Calculated properties

Task: estimate the GGA-PBEsol result for the La3AuS6(1 1 0) surface [P-1] (d_slab = 10.7 Å) (remark: doubtful: the cells may differ in a second way, such as a distortion that only some of them made, so their differences needn't come from the stated change).
Answer: γ_surf 0.6 J/m2

Q: What does HSE06 give for Cd2GeSe4 [I-42m]?
A: The volume per atom is 29 Å^3/atom.

Q: What does r2SCAN+SOC give for the (100) surface of CaZn2GaAl [I-4m2] (10.1 Å film) (remark: doubtful: it includes the strain energy of another functional's geometry)?
A: The γ_surf is 1.1 J/m2.

Q: What does r²SCAN give for the (010) surface of Al5As2Sb3 [Cm] (8.4 Å film)?
A: The E_vac − E_CBM is 4.1 eV.

Task: estimate the PET-MAD-S 1.6 (machine-learned potential) result for BaZn2AlSn [I4mm].
Answer: arithmetic mean of the Voigt and Reuss shear moduli 13.52 GPa, Young's modulus E in the Hill approximation 36.96 GPa, elastic stiffness constant C11 85.25 GPa, elastic stiffness constant C12 17.45 GPa, elastic stiffness constant C13 32.88 GPa and elastic stiffness constant C33 79.48 GPa

Task: estimate the PET-OMat-S (machine-learned potential) result for the Zr2Ni3Sn2(11-20) surface [R3m] (d_slab = 4.3 Å).
Answer: γ_surf 1.4 J/m2

Task: estimate the GGA-PBEsol result for the neutral point defect Hf_Nb in Hf3TiNbN5 [R3m] (40-atom supercell).
Answer: density of electronic states g(E) within roughly 0.4 eV on either side of the Fermi level 0.346 states/eV per atom

Q: What does r²SCAN give for YRu2BP [Cmcm]?
A: The heat of formation is -0.8 eV atom⁻¹.